Compound & Symmetry & Method & Remark & Formation energy referenced to the Cc phases of SbNO and AsNO [meV/atom] \\
\hline
Sb$_{3}$AsN$_{4}$O$_{4}$ & P1, triclinic & DFT (LDA) & doubtful: it includes the strain energy of another functional's geometry & -1.329 \\